We ran r2SCAN+rVV10 on the reaction SiH3(g) + H* → SiH4(g) (abstraction by a radical) at a surface Ge atom next to Si on H-covered Si(001)-2×1 (2.36 nm² cell) (remark: this method missed its lab check on barriers; no saddle was found) and found that its activation energy from the start of the reaction path is 0.00 eV and its Ea,overall incl. desorption (largest energy increase from any state to a later one) is 0.22 eV. When the reaction GeH3CH3(g) → GeH2CH3* + H* (dissociative adsorption) at the two atoms of one dimer (bare Si and bare Si) on Si(001)-(2×1):H surface, apart from the reacting sites (2.36 nm² cell) is calculated with HSE06-D3(BJ)//r2SCAN+rVV10 with a ωB97M-V cluster correction (remark: r2SCAN+rVV10 missed its lab check on barriers), the Ea (relative to the adsorbed state) is 0.38 eV, the energy of the transition state above the separated reactants is -0.18 eV and the barrier for the reverse reaction is 2.47 eV. When the etch step (*O)2SiF2 + HCl(g) → (*O)SiClF2 + *OH (HCl breaking the Si-O back bond) on α-quartz SiO2(0001) with 9.7 OH per nm², all in geminal Si(OH)2 pairs (1.44 nm² cell) is calculated with RPBE//r2SCAN+rVV10 (remark: r2SCAN+rVV10 missed its lab check on barriers; a higher saddle may lie on the way; the saddle covers only a later part of the step), the activation energy Ea, referenced to the adsorbed state is 1.80 eV and the ΔETS (relative to the separated reactants) is 1.63 eV. When the reaction SiMe3Cl → SiC3H9* + Cl* (SiMe3Cl = chlorotrimethylsilane) on amorphous Al2O3 with 7.2×10¹⁴ OH/cm² (1.11 nm² cell) is calculated with ωB97M-V//r2SCAN+rVV10 (remark: r2SCAN+rVV10 missed its lab check on barriers; one patch of a glass that a learned potential made; the slab has a lower form), the activation energy Ea referenced to the adsorbed state is 0.75 eV and the saddle-point energy relative to the isolated reactants is 0.01 eV. We ran RPBE//r2SCAN+rVV10 on the reaction Mo(PhEt)2 → Mo(PhEt)* + PhEt* (Mo(PhEt)2 = bis(ethylbenzene)molybdenum) on bare TiN(100) (1.16 nm² cell) (remark: r2SCAN+rVV10 missed its lab check on barriers; from a constrained structure, not a true saddle) and found that its activation energy Ea referenced to the adsorbed state is 1.15 eV. We ran RPBE//r2SCAN+rVV10 on the reaction Ti(NMe2)4 → Ti(NMe2)3* + NMe2* (dissociative adsorption) on bare W(110) surface (1.13 nm² cell) (remark: r2SCAN+rVV10 missed its lab check on barriers) and found that its Ea (relative to the adsorbed state) is 0.52 eV, its energy of the transition state above the separated reactants is 0.42 eV and its barrier for the reverse reaction is 0.26 eV. When the reaction C4H9S* + H* → BuSH at a full inhibitor layer of butanethiol (bound by BuSH + OH* → C4H9S* + H2O; 5.2 per nm²) on amorphous InGaZnO4 with 6.9×10¹⁴ OH/cm² (1.16 nm² cell) is calculated with HSE06-D3(BJ)//r2SCAN+rVV10 (remark: r2SCAN+rVV10 missed its lab check on layers' densities and losses; one patch of a glass that a learned potential made; the slab has a lower form), the activation energy Ea is 1.42 eV, the ΔE_rxn to the adsorbed products is 1.24 eV, the ΔEr (gaseous product desorbed) is 2.21 eV and the by-product desorption energy is 0.97 eV. We ran ωB97M-V//r2SCAN+rVV10 on the reaction Mg(C5H5)2(g) + H* → MgC5H5* + C5H6(g) (exchange with a surface group; the molecule's C atom bonds to the surface group's H atom, and the rest of the molecule stays on the surface) at a surface N atom on H-covered GaN(000-1) (H on three top atoms in four, 1.05 nm² cell) (remark: not checked against measurements; a lower path may exist) and found that its activation barrier relative to an intermediate is 1.64 eV, its energy of the transition state above the separated reactants is 0.49 eV and its reverse barrier from an intermediate is 0.59 eV. We ran r2SCAN+rVV10 on the etch step (*Ge)(*GeH)2GeH + H2(g) → (*Ge)(*GeH)GeH2 + *GeH2 (H2 breaking the Ge-Ge chain bond) on Ge(110), with one H on each top Ge atom (1.36 nm² cell) (remark: this method missed its lab check on barriers) and found that its forward barrier from the adsorbed state is 2.87 eV, its ΔETS vs. isolated reactants is 2.84 eV and its reverse activation barrier is 1.89 eV. We ran HSE06-D3(BJ)//r2SCAN+rVV10 on the reaction BuSH → SBu* + H* (by S-H scission, opening one of the surface's Si-N bonds; BuSH = butanethiol) on β-Si3N4(0001) surface terminated with 6.0 Si-H and 6.0 NH groups per nm² (1.50 nm² cell) (remark: r2SCAN+rVV10 missed its lab check on barriers; a lower path may exist) and found that its activation energy Ea referenced to the adsorbed state is 1.86 eV and its saddle-point energy relative to the isolated reactants is 1.19 eV. We ran optB88-vdW//r2SCAN+rVV10 on the reaction O-H* + Hf(OtBu)4 → O-Hf(OtBu)3* + tBuOH (Hf(OtBu)4 = tetrakis(tert-butoxo)hafnium) at a full inhibitor layer of ethanol (bound by EtOH + OH* → C2H5O* + H2O; 5.9 per nm²) on amorphous HfO2 with 6.7×10¹⁴ OH/cm² (1.19 nm² cell) (remark: not checked against measurements; a lower path may exist; crowded by its periodic images; from a constrained structure, not a true saddle; one patch of a glass that a learned potential made) and found that its activation energy Ea referenced to the adsorbed state is 5.84 eV. We ran r2SCAN+rVV10 on the reaction B(CH3)3(g) → B(CH3)2* + CH3* (dissociative adsorption; B(CH3)2 goes to the C atom and CH3 to the Si atom) at two bonded surface atoms (bare Si and bare C) on otherwise H-covered 4H-SiC(11-20) (1.07 nm² cell) (remark: this method missed its lab check on barriers) and found that its Ea (relative to the adsorbed state) is 0.30 eV, its energy of the transition state above the separated reactants is -0.16 eV, its barrier for the reverse reaction is 1.92 eV and its overall barrier height, largest energy difference between any state and a later, higher one is 0.30 eV. We ran r2SCAN+rVV10 on the reaction Si-O + HF → Si-F + H-O of one molecule with one Si-O bond in organosilicate glass (SiCOH) with two methyl groups to three Si (modelled as Si27C18O45H54) (at the bond with the lowest transition state found) (remark: barely checked against measurements; the glass is a bond-switching model; probably about 0.2 eV too low, to judge by coupled cluster on molecules) and found that its ΔE‡ relative to the molecule's lowest minimum beside the bond is 1.00 eV. We ran rev-vdW-DF2//r2SCAN+rVV10 on the ligand transfer F* + Hhfac → hfac* + HF, which hands hfac to a top Hf atom (originally bonded to 6 F) on non-crystalline HfF4 (1.39 nm² cell) (remark: r2SCAN+rVV10 missed its lab check on barriers; a lower path may exist; one site of one small amorphous model; the saddle may be that of another motion) and found that its activation energy Ea, referenced to the adsorbed state is 1.47 eV, its ΔETS (relative to the separated reactants) is 0.35 eV and its Ea,rev (from the adsorbed products) is 0.02 eV. We ran optB88-vdW//r2SCAN+rVV10 on the reaction Ti(NMe2)4 → Ti(NMe2)3* + NMe2* (Ti(NMe2)4 = tetrakis(dimethylamido)titanium) on pristine Ru(0001) (1.01 nm² cell) (remark: r2SCAN+rVV10 missed its lab check on barriers; crowded by its periodic images) and found that its activation energy Ea referenced to the adsorbed state is 0.70 eV. We ran r2SCAN+rVV10 on the reaction N-H* + Ru(chd)(CO)3 → N-Ru(CO)3(chd·H)* (with further changes of bonds; Ru(chd)(CO)3 = tricarbonyl(1,3-cyclohexadiene)ruthenium) on AlN(0001) with 3/4 ML NH2 and 1/4 ML NH3 on the top-layer Al atoms (1.00 nm² cell) (remark: this method missed its lab check on barriers; the polar slab has an unscreened field) and found that its activation energy Ea referenced to the adsorbed state is 2.62 eV and its saddle-point energy relative to the isolated reactants is 1.99 eV. We ran rev-vdW-DF2//r2SCAN+rVV10 on the reaction SiMe2(nOct)(NMe2) → C12H28NSi* + H* (by C-H scission; SiMe2(nOct)(NMe2) = (dimethylamino)dimethyl(octyl)silane) on pristine Cu(111) (1.48 nm² cell) (remark: r2SCAN+rVV10 missed its lab check on barriers; crowded by its periodic images) and found that its activation energy Ea referenced to the adsorbed state is 1.28 eV and its saddle-point energy relative to the isolated reactants is -0.09 eV.